DFT results

Within r2SCAN meta-GGA, K1 P2 S6 Sm1 (P2_1) (remark: signs depend on the cell's orientation) is found to have an electro-optical coefficient r12 of 1.17 pm/V, an electro-optical coefficient r22 of 1.04 pm/V, an electro-optical coefficient r61 of 0.78 pm/V, an electro-optical coefficient r41 of -0.47 pm/V, an electro-optical coefficient r32 of -0.46 pm/V and an electro-optical coefficient r43 of -0.24 pm/V.
Within r2SCAN+SOC, electrons in SrAg2SnS4 (I222) (remark: The undoped crystal's own electrons and holes change the coefficient by 10 μV/K or more up to 10¹⁸ per cm³ at 900 K, and the second set's often at heavier doping and lower temperature too. Those values hang on the gap, and on giving electrons and holes the same relaxation time. r2SCAN usually makes a gap too narrow. HSE06 gives these bands a gap of 1.11 eV) is found to have a Seebeck coefficient at 900 K and a carrier concentration of 1e+18 cm⁻³ of -231 μV/K, a Seebeck coefficient at 900 K and a carrier concentration of 1e+19 cm⁻³ of -293 μV/K and a Seebeck coefficient at 900 K and a carrier concentration of 1e+20 cm⁻³ of -128 μV/K.
Within r2SCAN meta-GGA, ScNiSi3 (Cmmm) is found to have a bulk resistivity at room temperature of 24.0 μΩ cm.
Electrons in As1 Bi3 Se3 (P2_1/m) was studied in r2SCAN+SOC (remark: The undoped crystal's own electrons and holes change the coefficient by 10 μV/K or more up to 10¹⁹ per cm³ at 300 K, up to 10¹⁹ at 600 K and up to 10²⁰ at 900 K, and the second set's often at heavier doping and lower temperature too. Those values hang on the gap, and on giving electrons and holes the same relaxation time. r2SCAN usually makes a gap too narrow. HSE06 gives these bands a gap of 0.04 eV), where its Seebeck coefficient at room temperature and a carrier concentration of 1e+18 cm⁻³ equals -69 μV/K, its Seebeck coefficient at room temperature and a carrier concentration of 1e+19 cm⁻³ equals -175 μV/K, its Seebeck coefficient at room temperature and a carrier concentration of 1e+20 cm⁻³ equals -71 μV/K and its Seebeck coefficient at room temperature and a carrier concentration of 1e+21 cm⁻³ equals -35 μV/K.
Within r2SCAN+rVV10, RbGdSe2 (R-3m) (at 300 K) is found to have a grain-interior phonon thermal conductivity parallel to a at 100 nm grain size of 3.2 W m⁻¹ K⁻¹, a κL along b in a single 100 nm grain of 3.2 W m⁻¹ K⁻¹ and a lattice thermal conductivity along the c axis within a single 100 nm grain of 1.6 W m⁻¹ K⁻¹.
Within r2SCAN+rVV10, As2 Cu1 F12 (P-1) (calculated at 300 K) is found to have a cubic anharmonicity of the forces at classical thermal amplitudes as a percentage of the harmonic term of 15, a four-phonon scattering as a percentage of all scattering of heat-carrying phonons of 20 and a wave-like tunneling share of κL in percent of 17.
Within r2SCAN+SOC, Au1 Cs1 Te1 (Pmma) is found to have an intrinsic carrier conc. (T = 900 K) of 1.7e+16 per cm³.
Mg2 O8 Pt3 (C2/m) was studied in r2SCAN+SOC, where its undoped Seebeck coefficient at 900 K equals -358 μV/K.